First-principles data

sapphire (alumina), Mg replacing Al complexed with Y replacing Al, charge 0, spin 1/2, about C1 symmetry, nucleus: Y with 8 O at 2.07 to 3.05 Å, part of the defect, 4.12 Å from the atom with the most spin; r²SCAN on HSE06 geometries; spin density integrated over the atom's Voronoi cell: 0.013 electrons
alpha-cristobalite SiO2 (101) surface carrying 4.9 × 10¹⁴ single silanols/cm², band of the rock of CH3 bonded to Si (the highest in wavenumber of 3 such; 3 modes per cell) at the reacting site after the step Hf-O-H* + SiMe3(NMe2) → Hf-O-SiMe3* + HNMe2 (earlier: HfCl4 binds at O-H and loses Cl as HCl, then H2O replaces the grafted group's Cl with OH, releasing HCl (three times)), computational cell 1.6 nm² in area; r²SCAN+rVV10 (remark: the product may have lower forms); share of the assigned vibration in the band: 65 %
monoclinic hafnium oxide, F replacing O complexed with Ti replacing Hf, charge -1, spin 1, on the O site with 3 Hf at a mean 2.08 Å, about C1 symmetry, nucleus: F with 2 Hf at 2.10 to 2.22 Å and 1 Ti at 2.22 Å, part of the defect, 2.22 Å from the atom with the most spin; r²SCAN on HSE06 geometries; spin density integrated over the atom's Voronoi cell: 0.037 electrons
reaction IrCp(CO)2* → Ir(CO)2* + (Cp)* on Ir(111) precovered with 5.0 O per nm², slab area 1.61 × 10⁻¹⁴ cm² per cell; harmonic transition-state theory on RPBE//rev-vdW-DF2 (remark: an adsorbate's ring lies on the surface, and has nearly left its metal; DFT didn't follow the whole path; may be too fast, as any rise to the separated fragments isn't counted); decadic logarithm of the forward rate coefficient in s⁻¹ at 200 °C: 8.5; decadic logarithm of the forward rate coefficient in s⁻¹ at 300 °C: 9.3; decadic logarithm of the forward rate coefficient in s⁻¹ at 400 °C: 9.9